{"formula": "Cu2Bi5O12", "sg": "C2/m", "case": "neutral Bi vacancy (V_Bi) (site 2 of 3), 38-atom host supercell", "xc": "PBEsol", "density of states within about 0.4 eV of the Fermi level [states/eV per atom]": 0.414, "spin polarisation near the Fermi level [%]": 1.65, "net spin moment of the cell [μB]": 2.916, "largest spin moment on one atom [μB]": 0.676}
{"formula": "NaIrPb2O6", "sg": "R3", "xc": "HSE06", "density of states within about 0.4 eV of the Fermi level [states/eV per atom]": 0.313}
{"formula": "Pd6ZnIn5", "sg": "C2/m", "xc": "HISS", "density of states within about 0.4 eV of the Fermi level [states/eV per atom]": 0.262}
{"formula": "Sc8FeCu2", "sg": "C2/m", "case": "neutral Sc interstitial, 33-atom cell", "xc": "LDA", "density of states within about 0.4 eV of the Fermi level [states/eV per atom]": 0.941}
{"formula": "HfPd2Ag", "sg": "P4/mmm", "case": "Zr substitutional on Hf (Zr_Hf), 1 out of 8", "xc": "r2SCAN", "density of states within about 0.4 eV of the Fermi level [states/eV per atom]": 0.338}
{"formula": "Sc5CuZn4", "sg": "P4/mmm", "case": "neutral Cu-on-Sc antisite defect (Cu_Sc) (site 3 of 3), 40-atom host supercell", "xc": "MVS", "density of states within about 0.4 eV of the Fermi level [states/eV per atom]": 0.669}
{"formula": "Cu4In3Sn", "sg": "Pmm2", "case": "Hg substitutional on In (Hg_In) (site 2 of 3), 1 out of 12", "xc": "r2SCAN+SOC", "density of states within about 0.4 eV of the Fermi level [states/eV per atom]": 0.299}
{"formula": "SrMgAl4", "sg": "P6/mmm", "xc": "MS2", "density of states within about 0.4 eV of the Fermi level [states/eV per atom]": 0.456}
{"formula": "Zr2Si", "sg": "I4/mcm", "case": "Na substituting for Si, 12.5% Na", "xc": "MS-PBEl", "density of states within about 0.4 eV of the Fermi level [states/eV per atom]": 0.638}
{"formula": "V12MnAl3", "sg": "Pmmm", "case": "neutral V vacancy (site 1 of 5), 32-atom cell", "xc": "HSE06", "density of states within about 0.4 eV of the Fermi level [states/eV per atom]": 0.807}
{"formula": "Ti6CuGa2", "sg": "P-62m", "case": "neutral Ga vacancy (V_Ga), 27-atom host supercell", "xc": "r2SCAN", "density of states within about 0.4 eV of the Fermi level [states/eV per atom]": 1.291}
{"formula": "UV2", "sg": "Fd-3m", "case": "La substituting for U, 1 in 8", "xc": "r2SCAN-L", "density of states within about 0.4 eV of the Fermi level [states/eV per atom]": 1.783}
{"formula": "NbSe2", "sg": "P63/mmc", "case": "Ru substitutional on Nb (Ru_Nb) (site 2 of 2), 1 out of 16", "xc": "r2SCAN+D3(BJ)", "density of states within about 0.4 eV of the Fermi level [states/eV per atom]": 0.491}
{"formula": "BaAg2Al2", "sg": "I4/mmm", "case": "neutral Ba vacancy (V_Ba), 25-atom host supercell", "xc": "r2SCAN", "density of states within about 0.4 eV of the Fermi level [states/eV per atom]": 0.511}
{"formula": "MnP-type PtSi", "case": "Cu substitutional on Pt (Cu_Pt), 12.5% Cu doping", "xc": "r2SCAN", "density of states within about 0.4 eV of the Fermi level [states/eV per atom]": 0.247}
{"formula": "Sr3AuSn3", "sg": "P-1", "xc": "r2SCAN+D3(BJ)", "density of states within about 0.4 eV of the Fermi level [states/eV per atom]": 0.280}
{"formula": "Ta2TiNb3W8Cr2", "sg": "Pm", "xc": "HISS+SOC", "density of states within about 0.4 eV of the Fermi level [states/eV per atom]": 0.604}
{"formula": "MoCo2Al", "sg": "Fm-3m", "case": "neutral Co-on-Mo antisite, 32-atom cell", "xc": "BEEF-vdW", "density of states within about 0.4 eV of the Fermi level [states/eV per atom]": 0.749, "spin polarisation near the Fermi level [%]": 22.26, "net spin moment of the cell [μB]": 22.78, "largest spin moment on one atom [μB]": 1.661}
{"formula": "Sr3ZnN", "sg": "R-3m", "xc": "r2SCAN", "density of states within about 0.4 eV of the Fermi level [states/eV per atom]": 0.708}
{"formula": "BaPtSnGe2", "sg": "I4mm", "case": "neutral O in an interstitial position (O_i), 25-atom host supercell", "xc": "TM", "density of states within about 0.4 eV of the Fermi level [states/eV per atom]": 0.355}
{"formula": "In6O", "sg": "R-3m", "xc": "SG4", "remark": "doubtful", "density of states within about 0.4 eV of the Fermi level [states/eV per atom]": 0.362}
{"formula": "Ta7PbW8", "sg": "C2/m", "case": "far pair", "xc": "HSE03", "density of states within about 0.4 eV of the Fermi level [states/eV per atom]": 0.576}
{"formula": "Fe4Ir2GaGe", "sg": "P-4m2", "case": "neutral Fe vacancy (V_Fe) (site 1 of 3), 32-atom host supercell", "xc": "PBEsol", "density of states within about 0.4 eV of the Fermi level [states/eV per atom]": 0.723, "spin polarisation near the Fermi level [%]": -27.26, "net spin moment of the cell [μB]": 35.87, "largest spin moment on one atom [μB]": 2.791}
{"formula": "ordered Pt5Se0.5S3.5", "sg": "P1", "xc": "HSE06", "density of states within about 0.4 eV of the Fermi level [states/eV per atom]": 0.233}